Computed values

hydroxylated β-Ga2O3(010) (5.8 terminal OH/nm², 5.8 bridging OH/nm²), surface Ga atom (bonded to 5 O, and to O of the adsorbate; 1.7 Å below the adsorbate-free surface's top heavy atom) beside the adsorbed product of the step O-Sn(NMe2)3* + H2O → O-Sn(NMe2)2(OH)* + HNMe2 (earlier: Sn(NMe2)4 binds at O-H and loses NMe2 as HNMe2), coverage 0.73 per nm²
functional: r2SCAN+rVV10
remark: the product may have lower forms
shortest bond length Ga-O: 1.93 Å
longest bond length Ga-O: 2.08 Å
bond length Ga-O (to the adsorbate): 2.01 Å